First-principles data

- Mg3AgZn2 (space group P4/mmm): PET-MAD-S 1.6 (machine-learned potential) E_form -0.1 eV atom⁻¹
- CaMn3O6 (space group R3): PBEsol elastic modulus C33 174.4 GPa, elastic modulus C44 63.90 GPa, maximum local spin moment 3.583 μ_B, VRH Poisson's ratio 0.299, polycrystalline longitudinal sound velocity 6.962 km s⁻¹, shear sound speed (polycrystalline) 3.725 km s⁻¹
- BaAl2Te2Se2 (space group Pnc2): PBEsol (remark: without LO-TO splitting) highest Γ-point phonon frequency 398 cm^-1
- geikielite (MgTiO3): PET-OMat-S (machine-learned potential) average κ_L at room temperature 8.760 W/m-K, 300 K lattice thermal conductivity (LTC) transverse to the c axis 9.071 W/m-K, lattice thermal conductivity κ_L along c at room temperature 8.137 W/m-K, lattice thermal conductivity (κ_xx + κ_yy + κ_zz)/3 at room temperature with one isotope per element 8.837 W/m-K; vs experiment: thermal conductivity 6.7 W/(m K) (ceramic, 298 K, 1.7% porosity)